r2SCAN gives FeSi-type CrSi (-4.5% uniaxial strain along [110]) a density of electronic states g(E) within roughly 0.2 eV on either side of the Fermi level of 0.979 states/eV per atom, an energy relative to the unstrained structure of 27.72 meV atom⁻¹ and an applied uniaxial stress (σ > 0 for tension) of -16.50 GPa.
PBEsol gives T′-CuLa2O4 (#139) a density of electronic states g(E) within roughly 0.2 eV on either side of the Fermi level of 0.124 states/eV per atom.